With PET-MAD-S 1.6 (machine-learned potential), we obtain for ordered Sc0.5Al0.5N (space group P4/mmm) ((001)-plane biaxial strain: -0.8%) a V/N of 9.8 Å³ per atom.
Calculations on BaAgGa3 (space group I-4m2) (lattice fixed to that of BaMgGa3) with HSE06 yield an electronic DOS in a window of about ±0.2 eV centered on the Fermi energy of 0.359 states/eV per atom.
Calculations on ordered TiS0.5Se0.5Te (space group Pm) with HSE06+D3(BJ) yield a ΔEf of -1.14 eV per atom.
With HISS, we obtain for Ge5C (space group P21) (remark: doubtful: it relaxed to a cell whose proportions differ from the given one's by over 8%) a calculated band-gap energy of 0.00 eV.
Calculations on BaPbS2 (space group R-3m) with WC yield a V/N of 29.0 Å³ per atom.
With PET-OMat-S (machine-learned potential), we obtain for MgMnCo2 (space group P4/mmm) (-2.25% biaxial strain in the (001) plane) (remark: without LO-TO splitting) a highest optical phonon frequency at Γ of 303 cm^-1.
With rVV10, we obtain for Mg4NbPN6 (space group Cm) a hole effective mass mh* harmonically averaged over directions of 1.638 m₀.
Calculations on LaCoSi (space group P4/nmm) with PBEsol yield a ΔEf of -0.73 eV per atom.
With r²SCAN, we obtain for LaNiO3 (space group Imma) (under +1.5% shear between [010] and [001]) an electronic DOS in a window of about ±0.2 eV centered on the Fermi energy of 0.288 states/eV per atom, an E_strain of 0.724 meV atom⁻¹ and a shear stress of 1.389 GPa.
With PBEsol, we obtain for Sc2TiAlO (space group P4/mmm) a ΔEf of -1.44 eV per atom.
With PBEsol, we obtain for ordered Cd0.25Mg0.75S0.5Te0.5 (space group Pm) a hole effective mass mh* harmonically averaged over directions of 0.402 m₀, a G_Hill of 14.44 GPa, a Young's modulus (Voigt–Reuss–Hill average) of 39.10 GPa, a polycrystalline Poisson's ratio ν (Hill average) of 0.354 and a polycrystalline longitudinal sound velocity of 4.131 km s⁻¹.
Calculations on LaPtSb (space group F-43m) with PET-OMat-S (machine-learned potential) yield a ΔEf of -1.16 eV per atom.
With LDA, we obtain for Pt2Rh (space group P-3m1) an electronic DOS in a window of about ±0.2 eV centered on the Fermi energy of 1.769 states/eV per atom and a ⟨vF⟩ of 3.802 10⁵ m/s.
With evGW0@r²SCAN, we obtain for Au2ZnSiTe4 (space group I-4) a calculated minimum direct band gap of 0.617 eV.
With PET-OMat-S (machine-learned potential), we obtain for Sr2BiCl (space group R-3m) an elastic stiffness c44 of 9.87 GPa, a polycrystalline Poisson's ratio ν (Hill average) of 0.332, a polycrystalline longitudinal sound velocity of 2.545 km s⁻¹, a polycrystalline transverse sound velocity of 1.276 km s⁻¹ and a Debye temperature from elastic wave velocities of 128.3 K.
Calculations on TlHgInCl6 (space group P312) with r²SCAN (remark: without LO-TO splitting) yield a highest optical phonon frequency at Γ of 265 cm^-1.
Calculations on β-selenious anhydride (space group Pmc21) with SCAN+rVV10 yield a ΔEf of -0.83 eV per atom. Experiment gives SeO2 (P42/mbc) a formation enthalpy of -230 kJ/mol, or -0.795 eV/atom (298 K).
With LDA, we obtain for In2Ga4AlP7 (space group Imm2) (uniaxially strained by -1% along [100]) a calculated band-gap energy of 1.13 eV.
Calculations on Zr6PtSi2 (space group P-62m) with r²SCAN yield a ΔEf of -0.76 eV per atom.
With r²SCAN, we obtain for ScTi3N4 (space group Pm-3m) (on the lattice of ScHf3N4) an electronic DOS in a window of about ±0.2 eV centered on the Fermi energy of 0.503 states/eV per atom.
Calculations on CdLaY (space group Cmcm) with HSE06 (remark: doubtful: it includes the strain energy of another functional's geometry) yield a ΔEf of -0.25 eV per atom.
With PBEsol, we obtain for La2CuAu (space group Amm2) (remark: doubtful) a λe-ph of 0.670.
With r²SCAN, we obtain for Sc3GeTe2 (space group Immm) (remark: without LO-TO splitting) a highest optical phonon frequency at Γ of 245 cm^-1.
With HSE06, we obtain for SrAlSi (space group Cmcm) an electronic DOS in a window of about ±0.2 eV centered on the Fermi energy of 0.366 states/eV per atom.